Computed values

HSE06 predicts that tetragonal Sn₄GeTe₅ (space group I4/mmm, no. 139) has a computed E_g^dir of 0.281 eV.

GW (G₀W₀@r2SCAN) gives p-chloranil (C₆Cl₄O₂) a computed E_g^dir of 4.244 eV.

PBE0-1/3 predicts that YF3 (space group P63/mmc) has a computed E_g^dir of 11.82 eV.

HSE06 gives RbAgPtF6 (space group P312) a computed E_g^dir of 4.091 eV.

HSE06 predicts that rhombohedral SnCd₃SeTe₃ (space group R3m, no. 160) has a computed E_g^dir of 1.802 eV.

HSE06 predicts that monoclinic Sr₂Hf₂ZrO₈ (space group C2/m, no. 12) has a computed E_g^dir of 5.939 eV.

HSE06 gives orthorhombic SnZn₃S₂Se₂ (space group Cmm2, no. 35) a computed E_g^dir of 2.264 eV and a hole eff. mass (directional harmonic avg.) of 0.636 m0.

DD-RSH-CAM predicts that orthorhombic MgHfTiO₅ (space group Cmc2₁, no. 36) has a computed E_g^dir of 6.652 eV.

MN12-SX gives triclinic C₄H₈N₃O₄P (space group P1, no. 1) (external pressure of 3 GPa) a computed E_g^dir of 4.553 eV.

HSE06 predicts that rhombohedral Pb₃CdS₂Se₂ (space group R3m, no. 160) (-2.25% isotropic strain within the (112̄0) plane) has a computed E_g^dir of 0.959 eV, an elastic strain energy of 7.388 meV atom⁻¹ and a mean in-plane stress σ_∥ (positive = tensile) of -2.030 GPa.

BEEF-vdW gives MgCoGaO4 (space group Imma) a computed E_g^dir of 0.538 eV.

HSE06 predicts that monoclinic Cd₈SeS₃Te₄ (space group C2, no. 5) has a computed E_g^dir of 1.552 eV and a hole eff. mass (directional harmonic avg.) of 0.311 m0.

HSE06@PBE predicts that trigonal GaAl₃B₂N₆ (space group P3m1, no. 156) (external pressure of 5 GPa) has a computed E_g^dir of 5.182 eV.

sX-LDA predicts that hexagonal diamond Si (space group P63/mmc) has a computed E_g^dir of 1.276 eV and a hole eff. mass (directional harmonic avg.) of 0.253 m0. Experiment gives Si (diamond, Fd-3m) a hole mass of 0.5 m_e (298 K). Experiment gives Si (phase not stated) a smallest direct gap of 3.4 eV (4 K).

r2SCAN gives cubic Ti₆In₂O (space group Fm3̄m, no. 225) a computed E_g^dir of 0.199 eV.

HSE06 predicts that tetragonal K₃Na₂AuO₂Te (space group P4̄m2, no. 115) (-1% isotropic strain within the (001) plane) has a computed E_g^dir of 2.875 eV, a hole eff. mass (directional harmonic avg.) of 1.050 m0, an elastic strain energy of 0.893 meV atom⁻¹ and a mean in-plane stress σ_∥ (positive = tensile) of -0.540 GPa.